Computed values

At the r2SCAN level, amorphous Zn58Sn30Ga12 oxide (remark: a learned potential made the glass) shows a static dielectric constant of 14.0.